With harmonic transition-state theory on optB88-vdW//rev-vdW-DF2, we obtain for the reaction Mo((CH3)3CN)2(N(CH3)2)2* → Mo(CH3C(CH2)(CH3)N)((CH3)3CN)(N(CH3)2)2* + H* on Mo(110) precovered with 9.1 O per nm² (slab area 1.75 × 10⁻¹⁴ cm² per cell) (remark: the same calculation in rev-vdW-DF2 missed its lab check on clean surfaces' barriers; the layer rearranges into a higher form than its reference, and a lower one may exist; may be too fast, as any rise to the separated fragments isn't counted) a log10 of the forward rate constant in s⁻¹ (200 °C) of -0.2, a log10 of the forward rate constant in s⁻¹ (300 °C) of 2.1 and a log10 of the forward rate constant in s⁻¹ (400 °C) of 3.7.
With harmonic transition-state theory on rev-vdW-DF2, we obtain for the elementary step CH2CHCHCH* + O* → CH2CHCHC* + OH* on Ru(10-11) (remark: this method missed its lab check on barriers) a log10 of the forward rate constant in s⁻¹ (200 °C, per site at unit coverages) of 2.2, a log10 of the forward rate constant in s⁻¹ (300 °C, per site at unit coverages) of 4.2, a log10 of the forward rate constant in s⁻¹ (400 °C, per site at unit coverages) of 5.5 and a log10 of the backward rate constant in s⁻¹ (300 °C, per site at unit coverages) of 3.3.
With harmonic transition-state theory on rev-vdW-DF2, we obtain for SiHCl3* → SiHCl2* + Cl* on Si-precovered Ni/Si-terminated NiSi(111) (2.6 Si/nm²) (slab area 1.16 × 10⁻¹⁴ cm² per cell) (remark: this method missed its lab check on clean surfaces' barriers) a log10 of the forward rate constant in s⁻¹ (200 °C) of 0.4, a log10 of the forward rate constant in s⁻¹ (300 °C) of 2.4, a log10 of the forward rate constant in s⁻¹ (400 °C) of 3.9, a log10 of the backward rate constant in s⁻¹ (300 °C, per site at unit coverages) of -3.9 and a log10 of the reaction probability per collision from the gas (300 °C) of -10.3.
Calculations on WF5* → WF4* + F* on the Si-terminated tetragonal WSi2(112) surface with harmonic transition-state theory on optB88-vdW//rev-vdW-DF2 (remark: the same calculation in rev-vdW-DF2 missed its lab check on barriers; further bonds break past the saddle) yield a log10 of the forward rate constant in s⁻¹ (200 °C) of 12.2, a log10 of the forward rate constant in s⁻¹ (300 °C) of 12.3, a log10 of the forward rate constant in s⁻¹ (400 °C) of 12.4 and a log10 of the backward rate constant in s⁻¹ (300 °C, per site at unit coverages) of 5.2.
Calculations on the Mo(C6H6)* ⟶ Mo* + C6H6* dissociation on the Si-terminated (110) facet of Mo3Si with harmonic transition-state theory on rev-vdW-DF2 (remark: this method missed its lab check on barriers; a much lower path may exist; DFT didn't follow the whole path) yield a log10 of the forward rate constant in s⁻¹ (200 °C) of -14.0, a log10 of the forward rate constant in s⁻¹ (300 °C) of -9.6, a log10 of the forward rate constant in s⁻¹ (400 °C) of -6.4 and a log10 of the backward rate constant in s⁻¹ (300 °C, per site at unit coverages) of 5.1.
Calculations on the dissociation of adsorbed SiH3SiH into adsorbed SiH3 and SiH on the Si-terminated NbSi2(10-12) surface with harmonic transition-state theory on rev-vdW-DF2 (remark: this method missed its lab check on barriers) yield a log10 of the forward rate constant in s⁻¹ (200 °C) of 7.0, a log10 of the forward rate constant in s⁻¹ (300 °C) of 8.0, a log10 of the forward rate constant in s⁻¹ (400 °C) of 8.7 and a log10 of the backward rate constant in s⁻¹ (300 °C, per site at unit coverages) of 4.9.
With harmonic transition-state theory on r²SCAN+rVV10//rev-vdW-DF2, we obtain for the reaction SiBr3* → SiBr2* + Br* on Si-terminated tetragonal MoSi2(112) (remark: the same calculation in rev-vdW-DF2 missed its lab check on barriers; the saddle has no imaginary mode on a rigid slab; the saddle is mainly another motion than the bond's breaking) a log10 of the forward rate constant in s⁻¹ (200 °C) of 10.4, a log10 of the forward rate constant in s⁻¹ (300 °C) of 10.7, a log10 of the forward rate constant in s⁻¹ (400 °C) of 10.9 and a log10 of the backward rate constant in s⁻¹ (300 °C, per site at unit coverages) of 6.4.
Calculations on CH3NH(ads) → CH3N(ads) + H(ads) on Si-terminated IrSi(011) (axes b < a < c) with harmonic transition-state theory on optB88-vdW//rev-vdW-DF2 (remark: the same calculation in rev-vdW-DF2 missed its lab check on barriers) yield a log10 of the forward rate constant in s⁻¹ (200 °C) of -3.1, a log10 of the forward rate constant in s⁻¹ (300 °C) of -0.5, a log10 of the forward rate constant in s⁻¹ (400 °C) of 1.3 and a log10 of the backward rate constant in s⁻¹ (300 °C, per site at unit coverages) of 8.7.
With harmonic transition-state theory on RPBE//rev-vdW-DF2, we obtain for the dissociation of adsorbed Al(C2H5)I2 into adsorbed AlI2 and C2H5 on the Al-terminated Al3Ta(110) surface a log10 of the forward rate constant in s⁻¹ (200 °C) of 5.1, a log10 of the forward rate constant in s⁻¹ (300 °C) of 6.4, a log10 of the forward rate constant in s⁻¹ (400 °C) of 7.4, a log10 of the backward rate constant in s⁻¹ (300 °C, per site at unit coverages) of 8.0 and a log10 of the reaction probability per collision from the gas (300 °C) of -2.6.
With harmonic transition-state theory on rev-vdW-DF2, we obtain for the conversion of Al(CH3CH(CH2)CH3)F2(ad) to Al(CH3CH(CH2)CH3)F(ad) + F(ad) on the mixed Al/Rh termination of RhAl(110) (remark: this method missed its lab check on barriers) a log10 of the forward rate constant in s⁻¹ (200 °C) of 6.4, a log10 of the forward rate constant in s⁻¹ (300 °C) of 7.7, a log10 of the forward rate constant in s⁻¹ (400 °C) of 8.6, a log10 of the backward rate constant in s⁻¹ (300 °C, per site at unit coverages) of 11.8 and a log10 of the reaction probability per collision from the gas (300 °C) of 0.0.
With harmonic transition-state theory on r²SCAN+rVV10//rev-vdW-DF2, we obtain for BH2Cl* → BH2* + Cl* on Ni(111) (remark: the same calculation in rev-vdW-DF2 missed its lab check on barriers) a log10 of the forward rate constant in s⁻¹ (200 °C) of 10.1, a log10 of the forward rate constant in s⁻¹ (300 °C) of 10.6, a log10 of the forward rate constant in s⁻¹ (400 °C) of 11.0, a log10 of the backward rate constant in s⁻¹ (300 °C, per site at unit coverages) of 7.1 and a log10 of the reaction probability per collision from the gas (300 °C) of 0.0.
Calculations on the reaction Ti(CH3)2Cp2* → Ti(CH2)(CH3)Cp2* + H* on Si-terminated C49-TiSi2(021) (axes a < c < b) with harmonic transition-state theory on rev-vdW-DF2 (remark: this method missed its lab check on barriers) yield a log10 of the forward rate constant in s⁻¹ (200 °C) of 1.4, a log10 of the forward rate constant in s⁻¹ (300 °C) of 3.4, a log10 of the forward rate constant in s⁻¹ (400 °C) of 4.8, a log10 of the backward rate constant in s⁻¹ (300 °C, per site at unit coverages) of -1.5 and a log10 of the reaction probability per collision from the gas (300 °C) of -4.3.
Calculations on the surface reaction SiH2N(C(CH3)(NCH3))(CH3)(ads) → SiHN(C(CH3)(NCH3))(CH3)(ads) + H(ads) on NiSi2(111) with Si termination with harmonic transition-state theory on optB88-vdW//rev-vdW-DF2 (remark: the same calculation in rev-vdW-DF2 missed its lab check on barriers) yield a log10 of the forward rate constant in s⁻¹ (200 °C) of 6.3, a log10 of the forward rate constant in s⁻¹ (300 °C) of 7.4, a log10 of the forward rate constant in s⁻¹ (400 °C) of 8.2 and a log10 of the backward rate constant in s⁻¹ (300 °C, per site at unit coverages) of 7.7.
Calculations on Cu(CH3C(O)CHC(CH2)O)(P(CH3)3)(ads) → Cu(P(CH3)3)(ads) + CH3C(O)CHC(CH2)O(ads) on Cu(111) with harmonic transition-state theory on r²SCAN+rVV10//rev-vdW-DF2 (remark: the same calculation in rev-vdW-DF2 missed its lab check on barriers) yield a log10 of the forward rate constant in s⁻¹ (200 °C) of 8.4, a log10 of the forward rate constant in s⁻¹ (300 °C) of 9.1, a log10 of the forward rate constant in s⁻¹ (400 °C) of 9.5 and a log10 of the backward rate constant in s⁻¹ (300 °C, per site at unit coverages) of 12.6.
With harmonic transition-state theory on RPBE//rev-vdW-DF2, we obtain for the reaction AlH(N(CH3)2)2* → Al(N(CH3)2)2* + H* on Al-terminated Al3Ti(110) a log10 of the forward rate constant in s⁻¹ (200 °C) of 9.5, a log10 of the forward rate constant in s⁻¹ (300 °C) of 10.2, a log10 of the forward rate constant in s⁻¹ (400 °C) of 10.7, a log10 of the backward rate constant in s⁻¹ (300 °C, per site at unit coverages) of 10.7 and a log10 of the reaction probability per collision from the gas (300 °C) of 0.0.
Calculations on the reaction C2H6* → C2H5* + H* on Al-terminated RuAl(100) with harmonic transition-state theory on r²SCAN+rVV10//rev-vdW-DF2 (remark: the same calculation in rev-vdW-DF2 missed its lab check on barriers) yield a log10 of the forward rate constant in s⁻¹ (200 °C) of -2.8, a log10 of the forward rate constant in s⁻¹ (300 °C) of -0.4, a log10 of the forward rate constant in s⁻¹ (400 °C) of 1.2, a log10 of the backward rate constant in s⁻¹ (300 °C, per site at unit coverages) of 2.7 and a log10 of the reaction probability per collision from the gas (300 °C) of -12.4.